First-principles data

Calculations on MgB2SiO6 in R-3 with DFT-PBEsol (remark: without LO-TO splitting) yield a highest Γ-point phonon frequency of 1250 1/cm.
Calculations on Ga2Al2In3P7 in Imm2 with SevenNet-0 (machine-learned potential) (remark: without LO-TO splitting) yield a highest Γ-point phonon frequency of 388 1/cm.
Calculations on TiPtGe in P6_3mc with PET-OMAD-S (machine-learned potential) (remark: without LO-TO splitting) yield a highest Γ-point phonon frequency of 250 1/cm.
With DFT-PBEsol, we obtain for TiMoN2 in I41/amd (remark: without LO-TO splitting) a highest Γ-point phonon frequency of 584 1/cm.
With DFT-HSE06, we obtain for Rb2Na2TiTe4 in C222 (remark: without LO-TO splitting) a highest Γ-point phonon frequency of 290 1/cm.
With DFT-PBEsol, we obtain for Cu3Au-type PtNi3 ((001) biaxial strain, ε = +1%) (remark: without LO-TO splitting) a highest Γ-point phonon frequency of 263 1/cm.
With SevenNet-l3i5 (machine-learned potential), we obtain for ZnHgTe2 in P3m1 (-1.5% biaxial strain in the (11-20) plane) (remark: without LO-TO splitting) a highest Γ-point phonon frequency of 168 1/cm.
With DFT-r2SCAN, we obtain for TlGaPBi in Cc (remark: without LO-TO splitting) a highest Γ-point phonon frequency of 340 1/cm.